Computed values

We ran r2SCAN on HSE06 geometries on the C-vacancy pair (C<sub>Al</sub>–Va<sub>Al</sub>) in alpha-Al<sub>2</sub>O<sub>3</sub> (charge +1, spin 3/2, about C1 symmetry, nucleus: Al with 6 O at 1.89 to 1.95 Å, part of the defect, 3.71 Å from the atom with the most spin) (remark: a state with opposed spins is lower; the ground state is unsure) and found that its e²qQ/h of ²⁷Al is 3.46 MHz and its spin density integrated over the atom's Voronoi cell is 0.000 electrons. We ran HSE on P on N's site in wurtzite AlN in P63mc (charge +1, spin 1/2, about C3v symmetry, nucleus: Al with 3 N at 1.85 Å and 1 P at 2.42 Å, 2.42 Å from the atom with the most spin) and found that its e²qQ/h of ²⁷Al is 20.1 MHz, its asymmetry parameter η is 0.00, its spin density integrated over the atom's Voronoi cell is 0.075 electrons, its s-orbital spin population in the atom's PAW sphere is -0.003 electrons, its p contribution to the site's PAW-sphere spin magnetisation is 0.016 electrons and its N<sub>d</sub>↑ − N<sub>d</sub>↓ in the atom's PAW sphere is 0.017 electrons.